Calculated properties

## baddeleyite-type HfO2, pair made of Cu in an interstitial position and La at the Hf position, global-minimum configuration found for each charge state
DD-r2SCAN results
remark: not checked against measurements
charge-state transition level (+/0) referenced to the VBM: 3.23 eV
linear pressure coefficient of ε(+1/0) − E_VBM: -20 meV/GPa
pressure derivative of the (+1/0) level depth below the conduction-band minimum: 28 meV/GPa